Computed values

formula  symmetry  functional  remark  result
NiGa2Se4  P1  r²SCAN shifted to the HSE06 gap  -  refractive index at 589 nm (at 39° from b) 3.38; refractive index at 589 nm (at 20° from a) 3.57; refractive index at 589 nm (at 41° from c) 3.83
monoclinic SnMnAc2O6  C2/m, monoclinic  r²SCAN+U  -  electron mass (along b) 0.35 m_e; electron mass (at 4° from the normal to the bc plane) 0.39 m_e; electron mass (at 4° from c) 0.44 m_e
monoclinic PaGa2NaCl8  P2/m, monoclinic  r²SCAN+rVV10  -  mean Bader basin volume (Na) 10.0 Å³; mean Bader basin volume (Ga) 24.5 Å³; mean Bader basin volume (Pa) 17.7 Å³; mean Bader basin volume (Cl) 34.2 Å³
rhombohedral BaSiP2O8  R-3m, rhombohedral  DFT (r2SCAN)  -  theoretical band gap 5.34 eV
La4ZnGe3  Pmm2  DFT (r2SCAN)  -  mean Bader charge (La) 1.24 e; mean Bader charge (Zn) -0.89 e; mean Bader charge (Ge) -1.35 e
tetragonal SnNi9Sb2  P4/mmm, tetragonal  DFT (r2SCAN)  -  states at the Fermi level 0.65 per eV per atom
Chevrel-phase Mo6YS8  -  DFT (r2SCAN)  -  electrons per atom (filled shells, Y 4d) 1.7; electrons per atom (filled shells, Mo 4d) 5.2; band centre from the Fermi level (filled shells, Mo 4d) -2.64 eV; electrons per atom (filled shells, S 3p) 4.5; band centre from the Fermi level (filled shells, S 3p) -3.95 eV
monoclinic K2NaCoC6N6  P21/c, monoclinic  hybrid DFT (HSE06)  -  theoretical band gap 6.86 eV
orthorhombic Li2N2H12B2  P212121, orthorhombic  r²SCAN+rVV10  -  energy of formation -0.31 eV per atom
orthorhombic AlZn5Ag2  Pbam, orthorhombic  DFT (r2SCAN)  -  states at the Fermi level 0.28 per eV per atom
orthorhombic Pt3HfSc2  Immm, orthorhombic  DFT (r2SCAN)  -  elastic constant (C44) 67.8 GPa; elastic constant (C55) 35.9 GPa; elastic constant (C66) 72.3 GPa
Hf3Co6Al2  Im-3m  DFT (r2SCAN)  -  theoretical band gap 0.00 eV
monoclinic MoMnLaCaO6  Pc, monoclinic  r²SCAN+U  -  mean spins with what they induce (Mn) 5 μB; mean spins with what they induce (Mo) 1 μB
monoclinic ordered Ga0.7Al0.3  C2/m, monoclinic  DFT (r2SCAN)  -  interband ε2 (0.5 eV) 226; interband ε2 (0.75 eV) 125; interband ε2 (1 eV) 69; interband ε2 (1.25 eV) 39; interband ε2 (1.5 eV) 28; interband ε2 (2 eV) 15
orthorhombic Ga3LaGe  Cmcm, orthorhombic  DFT (r2SCAN)  -  quadrupole coupling size (Ge) 21.8 MHz; highest NQR line (Ge) 3.45 MHz
triclinic GdPSe2S2  P-1, triclinic  r²SCAN+rVV10  -  theoretical least direct gap 2.12 eV
tetragonal BiPd6Ca  P4/mmm, tetragonal  DFT (r2SCAN)  -  plasma frequency 3.76 eV; rms Fermi velocity 6.12 ×10⁵ m/s; resistivity times mean free path 22.9 ×10⁻¹⁶ Ω m²; lowest plasma frequency 3.69 eV; highest plasma frequency 3.88 eV; resistivity times mean free path along best axis 22.7 ×10⁻¹⁶ Ω m²
Tm2RuB6  Pbam  DFT (r2SCAN)  -  states at the Fermi level per eV per atom of its element (Tm 5d) 0.19; states at the Fermi level per eV per atom of its element (Ru 4d) 0.15; states at the Fermi level per eV per atom of its element (B 2p) 0.034
cubic Rh12Ce4Si  Im-3m, cubic  DFT (r2SCAN)  metallic, and in good metals electrons carry most of the heat  bulk over shear modulus 5.05; longitudinal sound speed 4.64 km/s; transverse sound speed 1.84 km/s; mean sound speed 2.08 km/s; Debye temperature 243 K; minimum lattice thermal conductivity 0.71 W/(m K)
cubic InNaCs2At6  Fm-3m, cubic  r²SCAN+rVV10  -  volume 46.4 Å³ per atom
monoclinic Ac2PrRb3S6  C2/m, monoclinic  r²SCAN+rVV10  -  field gradient Vzz (Ac) 14.7 ×10²¹ V/m²; field gradient's asymmetry (Ac) 0.17
Fe2Pd6Al  Fmmm  DFT (r2SCAN)  -  elastic constant (C11) 239 GPa; elastic constant (C12) 166 GPa; elastic constant (C13) 107 GPa; elastic constant (C22) 186 GPa; elastic constant (C23) 165 GPa; elastic constant (C33) 236 GPa
cubic Ni10TiB3  Fm-3m, cubic  DFT (r2SCAN)  -  nearest neighbours (Ni–B) 2.03 Å; nearest neighbours (Ti–Ni) 2.38 Å
hexagonal Al3CrY3Ge2  P-62m, hexagonal  DFT (r2SCAN)  -  bulk modulus 87 GPa
CsErMnCl6  P312  r²SCAN+U+rVV10  -  electrons per atom (filled shells, Cs 5p) 6.0; band centre from the valence band top (filled shells, Cs 5p) -6.53 eV; electrons per atom (filled shells, Er 5d) 1.7; electrons per atom (filled shells, Mn 3d) 5.2; band centre from the valence band top (filled shells, Mn 3d) -2.53 eV; electrons per atom (filled shells, Cl 3p) 5.6
tetragonal HfRb2I4Br2  I4/mmm, tetragonal  r²SCAN+rVV10  -  theoretical least direct gap with spin-orbit coupling 2.28 eV
YRhF6  R-3  DFT (r2SCAN)  -  electron density of states mass 10 m_e; effective density of conduction states at 300 K 8.1e+20 per cm³; distance to the next conduction band 0.00 eV; hole mass 18 m_e; hole density of states mass 36 m_e; effective density of valence states at 300 K 5.5e+21 per cm³
trigonal Cr3GaS6  P3m1, trigonal  DFT (r2SCAN)  -  elastic constant (C11) 140 GPa; elastic constant (C12) 50.2 GPa; elastic constant (C13) 42.1 GPa; elastic constant (C33) 135 GPa; elastic constant (C44) 35.9 GPa; elastic constant (C14) -7.4 GPa
Nb4SnC2Sb  P-6m2  DFT (r2SCAN)  -  plasma frequency 4.92 eV; rms Fermi velocity 5.26 ×10⁵ m/s; resistivity times mean free path 12.6 ×10⁻¹⁶ Ω m²; lowest plasma frequency 3.85 eV; highest plasma frequency 5.38 eV; resistivity times mean free path along best axis 10.5 ×10⁻¹⁶ Ω m²
trigonal MgBa2F6  P-3m1, trigonal  DFT (r2SCAN)  -  hole mass (in the ab plane) 6.3 m_e; hole mass (along c) 1.1 m_e
orthorhombic AlYbO3  -  DFT (r2SCAN)  -  elastic constant (C11) 332 GPa; elastic constant (C12) 156 GPa; elastic constant (C13) 134 GPa; elastic constant (C22) 368 GPa; elastic constant (C23) 147 GPa; elastic constant (C33) 384 GPa
orthorhombic CoTaP  Pnma, orthorhombic  DFT (r2SCAN)  -  mean field temperature 414 K; Curie Weiss temperature 414 K